Simulation summary

| crystal | space group | method | modulus of rigidity (G) [GPa] | Young's modulus (Y) [GPa] |
|---|---|---|---|---|
| Cs2CdHfS4 | No. 70 | r²SCAN+rVV10 | 7 | 18 |
| BaCdO2 | No. 152 | r²SCAN | 18 | 50 |
| KGaSe2 | C2/c | r²SCAN+rVV10 | 13 | 35 |
| K6FeSi8 | No. 2 | r²SCAN | 6 | 16 |
| WGeSi | No. 129 | r²SCAN | 149 | 358 |
| K7CuTa8O24 | No. 99 | r²SCAN+U | 109 | 273 |
| CuVMoS4 | No. 14 | r²SCAN | 52 | 131 |
| ScMo3 | P4/nmm | r²SCAN | 81 | 204 |
| BaSrC3 | No. 8 | r²SCAN+rVV10 | 25 | 66 |
| ordered Ga0.5Al0.5As | No. 92 | r²SCAN+rVV10 | 17 | 47 |
| PbBi30TcSe40S8 | P1 | r²SCAN+rVV10 | 17 | 43 |
| MnInPO4 | No. 33 | r²SCAN+U | 15 | 39 |
| Sc4ZrN5 | I4/m | r²SCAN | 174 | 414 |
| TbCu2Al | No. 225 | PBEsol | 32 | 87 |
| NaCaOF | No. 123 | r²SCAN | 58 | 142 |
| Zn23PdO24 | No. 12 | r²SCAN | 69 | 183 |